Computed values

At the r2SCAN level, Pt$_{4}$NiCuGa$_{2}$ (P4/mmm) shows a formation enthalpy of -0.4 eV per atom.
According to AM05, Ba$_{3}$FeNb$_{2}$O$_{9}$ (P$\bar{3}$m1) has a theoretical electronic band gap of 0.0 eV.
According to r2SCAN+rVV10, MoSn$_{2}$S$_{2}$Se$_{4}$ (P3m1) (pressurized to 1.5 GPa) has a unit cell dimension a of 3.618 angstrom, a c of 17.73 angstrom, a density ρ of 5.891 g/cm3, an average nearest-neighbor distance of 2.590 angstrom, a shortest Sn–neighbor distance in the first coordination shell of 2.562 angstrom and a distance from tin to the furthest atom in its first coordination sphere of 2.653 angstrom.
At the r2SCAN level, cubic PuAl$_{3}$ (+3% equibiaxial strain in (001)) shows a density of states within about 0.4 eV of the Fermi energy of 0.963 states/eV per atom, a maximum phonon frequency at Γ (simulation cell) of 275.2 cm⁻¹, a strain energy E$_{s}$ of 14.37 meV per atom and a mean biaxial stress (tension positive) of 4.234 GPa.
According to RPA@r2SCAN, ScNbNi$_{4}$Al$_{2}$ (P$\bar{6}$m2) has a formation enthalpy of -0.5 eV per atom.
At the r2SCAN level, SrPd$_{2}$AsP$_{3}$ (Imm2) (-1.6% equibiaxial strain in (010)) shows a distance from arsenic to the furthest atom in its first coordination sphere of 2.479 angstrom and a (010) out-of-plane strain of 0.982 %.
At the HSE06 level, Cu₂HgSnTe₄ (I4̄2m) shows a theoretical electronic band gap of 0.4 eV.
According to PBEsol, MgHg$_{2}$SeTe$_{2}$ (Immm) has a density of states within about 0.2 eV of the Fermi energy of 0.433 states/eV per atom.